r2SCAN gives Ti8Sn (space group I4/mmm) an atomic volume of 17.7 Å³/atom. r2SCAN gives AgLi2AcBi2 (space group P-3m1) a mass per unit volume of 8.258 g/cm3, an average nearest-neighbour interatomic distance of 2.965 angstrom, a unit-cell edge length a of 4.786 angstrom, a lattice parameter c of 7.771 angstrom and a mean Ag-site bond distance (CN = 12) of 3.133 angstrom.